Simulation summary

crystal  system  method  remark  binding energy (positive if bound) relative to 2 separate atoms of interstitial H 8.5 Å into the Si (Fermi level at the VBM of Si) [eV]
Si vacancy with added 2 H near the interface of Si3N4 on Si(001)  Si side of interface 1, d = 3.8 Å  hybrid DFT (HSE06)  one site in one model; includes a wider rearrangement of the stack; not checked against measurements  2.75